kotulskite (PdTe), ruthenium atom occupying a palladium lattice site, 1 of 16 replaced by HSE06 → ΔE_sub 0.62 eV
merenskyite (PdTe2), calcium atom occupying a palladium lattice site, 1 of 9 replaced by PBEsol → ΔE_sub 0.36 eV
In2Ni6SbSn (P2, No. 3), lead atom occupying an indium lattice site (site 2 of 2), 1 of 6 replaced by r2SCAN+rVV10+SOC (remark: doubtful: it includes the strain energy of another functional's geometry) → ΔE_sub 0.46 eV
InNa2S4Tl (P2/m, No. 10), mercury atom occupying a thallium lattice site, 1 of 4 replaced by PBEsol → ΔE_sub 0.97 eV
Al6Cu3Rh (P3m1, No. 156), tin atom occupying an aluminum lattice site (site 1 of 6), 1 of 18 replaced by r²SCAN → ΔE_sub 1.01 eV
CaO4Ti2 (Cmcm, No. 63), copper atom occupying a calcium lattice site, 1 of 6 replaced by r²SCAN → ΔE_sub 4.45 eV
CdGa4O7 (C2/c), Hg substituting for Ga (site 2 of 2), 1 in 8 by PBEsol → ΔE_sub 5.83 eV
sulphotsumoite (Bi3STe2), cobalt atom occupying a bismuth lattice site (next to 6 Te), 1 of 18 replaced by rVV10 (remark: doubtful) → ΔE_sub 1.48 eV
AgAlIn4Te8 (P-42m, No. 111), antimony atom occupying a tellurium lattice site (next to 1 Ag and 2 In), 1 of 16 replaced by r²SCAN → ΔE_sub 1.17 eV
Au2BaO2 (Fddd, No. 70), strontium atom occupying a barium lattice site, 1 of 6 replaced by PBEsol → ΔE_sub 0.16 eV
cubic AlSb, silver atom occupying an aluminum lattice site, 1 of 27 replaced by PBEsol (remark: doubtful) → ΔE_sub 1.51 eV
Sb2Sc3Te (C2/m, No. 12), manganese atom occupying an antimony lattice site, 1 of 10 replaced by r²SCAN → ΔE_sub 4.86 eV